formula & symmetry & case & method & remark & result \\
\hline
MoSeTe & - & 2D sheet, uniaxially strained in-plane by +0.75%, normal to a shortest lattice vector & rSCAN & doubtful & IP 5.80 eV \\
ordered Zr0.5Ti0.5Se2 & No. 10 & +0.5% (100) biaxial strain & r2SCAN meta-GGA & - & DOS within ~0.2 eV of EF 0.119 states/eV per atom \\
ZrGe2Si3N8 & No. 5 & - & HSE06@PBE & - & calculated min. direct gap 3.243 eV \\
Sn2CGe & No. 115 & - & r2SCAN meta-GGA & - & cell volume per atom 21.9 Å³ per atom \\